First-principles data

Task: estimate the RPBE ΔSCF on r2SCAN+rVV10 geometries result for a surface N atom (bonded to H and 3 Ti, and to Al of the adsorbate; donating an H bond to N; 0.2 Å above the adsorbate-free surface's top heavy atom) beside intact adsorbed AlMe2(OiPr) on TiN(111) slab capped by a complete layer of NH in place of the next N plane (coverage 1.08 per nm²) (remark: its lab check passed, but had no case like this; an idealized termination).
Answer: N 1s binding energy (referenced to the Fermi level, calibrated to one measured line) 396.96 eV and ΔE_B(N 1s) relative to the substrate line -0.25 eV

Task: estimate the r2SCAN ΔSCF on r2SCAN+rVV10 geometries result for an N atom (bonded to 2 H and C, and to Hf of the surface; donating an H bond to O) of intact adsorbed aniline on fluorinated monoclinic HfO2(001), with 7.6 bridging F per nm² (coverage 0.95 per nm²) (remark: its lab check passed, but had no case like this; one of several forms of this termination; the surface is metastable, as it has a lower form).
Answer: N 1s core ionization energy (relative to the vacuum level of the surface with no adsorbate, calibrated using one experimental peak) 405.91 eV

Q: What does PBEsol ΔSCF on r2SCAN+rVV10 geometries give for an N atom (in C9H24HfN3; bonded to 2 C and Hf) of reacted Hf(NEtMe)4 (split into C9H24HfN3 (on Al and N) and C3H8N (on Al)) on bare AlN (10-10) substrate (coverage 0.59 per nm²) (remark: its lab check passed, but had no case like this; other products may be lower)?
A: The N 1s core ionization energy (relative to the vacuum level of the surface with no adsorbate, calibrated using one experimental peak) is 403.08 eV and the ΔE_B(N 1s) relative to the substrate line is 1.73 eV.

Task: estimate the r2SCAN ΔSCF on r2SCAN+rVV10 geometries result for an N atom (bonded to 3 H, and to Si of the surface; donating an H bond to F) of intact adsorbed NH3 on amorphous SiO2 surface with F at an areal density of 4.1 atoms/nm² (coverage 0.69 per nm²) (remark: its lab check passed, but had no case like this; one small patch, and a learned potential made the glass; the surface is metastable, as it has a lower form).
Answer: N 1s core ionization energy (relative to the vacuum level of the surface with no adsorbate, calibrated using one experimental peak) 407.39 eV

Task: estimate the PBEsol ΔSCF on r2SCAN+rVV10 geometries result for an N atom (in C4H12N2Sb; bonded to 2 C and Sb; one of 2 alike) of the adsorbed product of the step Si-H* + Sb(NMe2)3 → Si-Sb(NMe2)2* + HNMe2 on H-covered Si(100)-p(2×1) with all dimers doubly occupied (one H per dimer Si) (coverage 0.85 per nm²) (remark: its lab check passed, but had no case like this; the product may have lower forms; less sure, as electrons probably drifted into a level that the hole pulls down).
Answer: N 1s core ionization energy (relative to the vacuum level of the surface with no adsorbate, calibrated using one experimental peak) 402.61 eV